Simulation summary

* Hf₃IrAu₂Al₃ (P6̄2m), at 12 GPa: DFT (r2SCAN) DOS within ~0.2 eV of EF 0.406 states/eV per atom
* V8Zn (I4/mmm): BEEF-vdW (remark: doubtful: the average over energy may be far from the value at the Fermi level itself, and can even change the other way) DOS within ~0.2 eV of EF 1.277 states/eV per atom
* Zr4In2AlGa (Cmmm), -2% biaxial strain in the (001) plane: DFT (PBEsol) (remark: doubtful) elastic strain energy 10.56 meV per atom
* Zr₂AuAl (I4/mmm): DFT (LDA) DOS within ~0.2 eV of EF 0.923 states/eV per atom, average Fermi velocity 3.997 10⁵ m/s
* Ge₃ZnS₄ (R3̄m), same cell size and shape as Sn₃ZnS₄: DFT (LDA) computed band gap Eg 0.43 eV
* Ti₅Ge₃O (P6₃/mcm): DFT (r2SCAN) mean atomic volume 14.1 A^3/atom
* HfCoGe (Pnma), +1.5% biaxial strain parallel to (010): DFT (r2SCAN) mean atomic volume 15.1 A^3/atom
* Na₂InH₅ (P4/mmm): N12 direction-averaged hole mass mh (harmonic mean) 0.780 m0
* Pb7Se3Te4 (R-3m), +0.8% uniaxial strain along [0001]: DFT (r2SCAN) mean strain normal to the load axis -0.269 %
* TaCo₄Al₅ (P4/mmm): r2SCAN+rVV10 mean atomic volume 12.2 A^3/atom
* Sr₂SnCl₈ (C2/m): PET-MAD-S 1.6+D3(BJ) (machine-learned potential) (remark: without LO-TO splitting) top zone-centre optical mode 359 cm-1
* CoCu₃ (Cmcm), moments aligned ↑↑↓↓: hybrid DFT (HSE06) DOS within ~0.4 eV of EF 0.291 states/eV per atom, maximum site-projected spin moment 1.916 μB
* Sc₂AuIn₃ (P3m1): DFT (PBEsol) (remark: doubtful) density ρ 8.055 g/cm³
* TaTiN (P4/nmm): hybrid DFT (HSE06) (remark: doubtful: it includes the strain energy of another functional's geometry) formation energy from the elements -0.86 eV per atom
* PbMg2As2O8 (R-3), on the lattice of BaMg2As2O8: revM06 computed minimum direct band gap 7.091 eV
* In₃Al₂P₃Sb₂ (Imm2), +1% axial strain in the [100] direction: DFT (r2SCAN) direction-averaged hole mass mh (harmonic mean) 0.199 m0, elastic strain energy 0.736 meV per atom, axial stress under uniaxial loading (tensile positive) 0.884 GPa
* ordered GaSe₀.₅S₀.₅ (Cm): rev-vdW-DF2 polycrystalline transverse sound velocity 1.947 km s⁻¹, θD from elastic constants 225.1 K
* LaNiPd₃In (R3m): DFT (PBEsol) C33 229.3 GPa, C44 23.27 GPa, Hill-averaged Poisson ratio 0.377, polycrystalline P-wave velocity 4.267 km s⁻¹, polycrystalline transverse sound velocity 1.896 km s⁻¹, θD from elastic constants 245.6 K
* Ga₆AlP₆Sb (R3m): DFT (PBEsol) mean atomic volume 21.2 A^3/atom
* HfTaNbN₃ (P3m1): DFT (LDA) DOS within ~0.2 eV of EF 0.389 states/eV per atom
* In₄AlAsSb₄ (R3m): DFT (PBEsol) mean atomic volume 32.2 A^3/atom
* Sr₃FeBi₂O₉ (P3̄m1): hybrid DFT (HSE06) net magnetization 0.31 Bohr magnetons per atom
* PtZr₂Se₃Te₂S (Cm): HSE06+D3(BJ) (remark: doubtful: it includes the strain energy of another functional's geometry) formation energy from the elements -1.01 eV per atom
* Co₅Ni₃Fe₂ (Amm2): hybrid DFT (HSE06) net magnetization 1.77 Bohr magnetons per atom
* Cs₃InF₆ (Fm3̄m): MS2 (remark: doubtful: it includes the strain energy of another functional's geometry) formation energy from the elements -2.73 eV per atom
* Au₈Ag (I4/mmm): SevenNet-l3i5 (machine-learned potential) (remark: without LO-TO splitting) top zone-centre optical mode 127 cm-1
* Y2Ga4AlBN8 (Amm2): DFT (r2SCAN) mean atomic volume 11.6 A^3/atom
* Ni₉Al₂Si (P4/mmm), at 3 GPa: DFT (r2SCAN) volumetric change -1.350 %
* Sr₂CuPAs (Cmc2₁): SevenNet-0 (machine-learned potential) (remark: without LO-TO splitting) top zone-centre optical mode 262 cm-1
* Sc₃Cd₂In (P4/mmm): BEEF-vdW DOS within ~0.2 eV of EF 1.058 states/eV per atom, polycrystalline shear modulus in the Voigt-Reuss-Hill approximation 27.95 GPa, VRH Young's modulus 73.19 GPa, C11 77.27 GPa, C12 56.55 GPa, C13 58.61 GPa
* CSe (P2₁3): DD-r2SCANH computed band gap Eg 5.75 eV
* RuO₄ (ruthenium tetraoxide) (C2/c): DFT (LDA) (remark: doubtful) direction-averaged hole mass mh (harmonic mean) 4.023 m0